4H-SiC in P6_3mc, C_i-C_i, lowest formation energy configuration for each q / HSE06 (remark: not checked against measurements) / formation energy change ΔE_form of the defect in charge state 0 for a -1.5% hydrostatic change in cell volume 474 meV / formation energy change ΔE_form of the defect in charge state 0 for a +1.5% hydrostatic change in cell volume -460 meV / change in defect formation energy at -2% biaxial strain in the (001) plane for charge state 0 1609 meV / change in defect formation energy at +2% biaxial strain in the (001) plane for charge state 0 -1518 meV / E_form(ε = -1%) − E_form(ε = 0), uniaxial σ ∥ [100], q = 0, lowest-energy orientation 24 meV / E_form(ε = +1%) − E_form(ε = 0), uniaxial σ ∥ [100], q = 0, lowest-energy orientation -450 meV
monoclinic HfO2 in P21/c, N on O's site next to S on O's site, in its lowest form at each charge / HSE06 (remark: not checked against measurements) / change in charged-state formation energy at E_F = VBM, q = -1, hydrostatic ΔV/V = -1.5% 126 meV / change in charged-state formation energy at E_F = VBM, q = -1, hydrostatic ΔV/V = +1.5% -128 meV / formation enthalpy change of the defect in charge state -1 with -2% equibiaxial strain in the (001) plane, Fermi energy at the valence-band edge 749 meV / formation enthalpy change of the defect in charge state -1 with +2% equibiaxial strain in the (001) plane, Fermi energy at the valence-band edge -628 meV / strain-induced shift in formation energy for charge state q = -1 with E_F at the valence band maximum, uniaxial stress along [100], ε = -1% 65 meV / strain-induced shift in formation energy for charge state q = -1 with E_F at the valence band maximum, uniaxial stress along [100], ε = +1% -69 meV
diamond cubic Si, Te_Si-Te_Si, lowest formation energy configuration for each q / HSE06 / change in charged-state formation energy at E_F = VBM, q = +1, hydrostatic ΔV/V = -1.5% 224 meV / change in charged-state formation energy at E_F = VBM, q = +1, hydrostatic ΔV/V = +1.5% -221 meV / E_f(ε) − E_f(0) for charge state q = +1 with E_F at the VBM, biaxial strain ε = -2% in the (001) plane, most favorable orientation 402 meV / E_f(ε) − E_f(0) for charge state q = +1 with E_F at the VBM, biaxial strain ε = +2% in the (001) plane, most favorable orientation -282 meV / change in defect formation energy at -1% strain under uniaxial stress along [110] for charge state +1, most favorable orientation, Fermi level at the VBM 135 meV / change in defect formation energy at +1% strain under uniaxial stress along [110] for charge state +1, most favorable orientation, Fermi level at the VBM -71 meV
wurtzite GaN in P6_3mc, Ca_Ga-Be_i, lowest formation energy configuration for each q / HSE06 (remark: not checked against measurements) / change in charged-state formation energy at E_F = VBM, q = +1, hydrostatic ΔV/V = -1.5% 313 meV / change in charged-state formation energy at E_F = VBM, q = +1, hydrostatic ΔV/V = +1.5% -306 meV / formation enthalpy change of the defect in charge state +1 with -2% equibiaxial strain in the (001) plane, Fermi energy at the valence-band edge 682 meV / formation enthalpy change of the defect in charge state +1 with +2% equibiaxial strain in the (001) plane, Fermi energy at the valence-band edge -551 meV / change in defect formation energy at -1% strain under uniaxial stress along [100] for charge state +1, most favorable orientation, Fermi level at the VBM 114 meV / change in defect formation energy at +1% strain under uniaxial stress along [100] for charge state +1, most favorable orientation, Fermi level at the VBM -100 meV
wurtzite AlN in P6_3mc, C_N-Sc_Al, lowest formation energy configuration for each q / HSE06 (remark: not checked against measurements) / formation energy change ΔE_form of the defect in charge state 0 for a -1.5% hydrostatic change in cell volume 204 meV / formation energy change ΔE_form of the defect in charge state 0 for a +1.5% hydrostatic change in cell volume -199 meV / change in defect formation energy at -2% biaxial strain in the (001) plane for charge state 0 607 meV / change in defect formation energy at +2% biaxial strain in the (001) plane for charge state 0 -612 meV / E_form(ε = -1%) − E_form(ε = 0), uniaxial σ ∥ [100], q = 0, lowest-energy orientation 107 meV / E_form(ε = +1%) − E_form(ε = 0), uniaxial σ ∥ [100], q = 0, lowest-energy orientation -110 meV